| compound | case | theory | remark | result |
|---|---|---|---|---|
| amorphous SiO2 with 4.1 OH per nm² | bis(cyclopentadienyl)dimethylhafnium adsorbed on a full inhibitor layer of bis(dimethylamino)dimethylsilane (bound by SiMe2(NMe2)2 + H* → SiC4H12N* + C2H7N; 2.1 per nm²), 1.45 nm² cell | transition-state theory on optB88-vdW//r²SCAN+rVV10 | not checked against measurements; one patch of a glass that a learned potential made; the slab has a lower form; with estimated vibrations | molecular desorption activation energy from the local Arrhenius slope at 250 °C 1.03 eV; log10(k_des/s⁻¹) for molecular desorption at 150 °C 5.5; log10(k_des/s⁻¹) for molecular desorption at 250 °C 7.8; log10(k_des/s⁻¹) for molecular desorption at 350 °C 9.4 |
| a-HfO2 with an OH site density of 6.7 sites/nm² | bis(cyclopentadienyl)dimethylhafnium adsorbed on a full inhibitor layer of bis(dimethylamino)dimethylsilane (bound by SiMe2(NMe2)2 + H* → SiC4H12N* + C2H7N; 1.7 per nm²), less one molecule per cell,, 1.19 nm² cell | transition-state theory on optB88-vdW//r²SCAN+rVV10 | not checked against measurements; one patch of a glass that a learned potential made; with estimated vibrations | molecular desorption activation energy from the local Arrhenius slope at 250 °C 1.25 eV; log10(k_des/s⁻¹) for molecular desorption at 150 °C 2.9; log10(k_des/s⁻¹) for molecular desorption at 250 °C 5.8; log10(k_des/s⁻¹) for molecular desorption at 350 °C 7.7 |
| bare tungsten(110) | bis(diethylamino)silane adsorbed, 1.13 nm² cell | transition-state theory on rev-vdW-DF2//r²SCAN+rVV10 | this method missed its lab check on desorption; crowded by its periodic images | molecular desorption activation energy from the local Arrhenius slope at 250 °C 3.48 eV; log10(k_des/s⁻¹) for molecular desorption at 150 °C -20.7; log10(k_des/s⁻¹) for molecular desorption at 250 °C -12.7; log10(k_des/s⁻¹) for molecular desorption at 350 °C -7.4; log10(k_des/s⁻¹) for molecular desorption at 450 °C -3.5 |
| amorphous MoO3, OH coverage 4.1 nm⁻² (native MoOx model) | bis(2,4-dimethylpentadienyl)ruthenium adsorbed, 1.46 nm² cell | transition-state theory on rev-vdW-DF2//r²SCAN+rVV10 | not checked against measurements; a structure isn't fully relaxed; includes a surface proton's move; its electronic state is in doubt; one patch of a glass that a learned potential made; with estimated vibrations | molecular desorption activation energy from the local Arrhenius slope at 250 °C 1.23 eV; log10(k_des/s⁻¹) for molecular desorption at 150 °C 7.1; log10(k_des/s⁻¹) for molecular desorption at 250 °C 9.9; log10(k_des/s⁻¹) for molecular desorption at 350 °C 11.8; log10(k_des/s⁻¹) for molecular desorption at 450 °C 13.1 |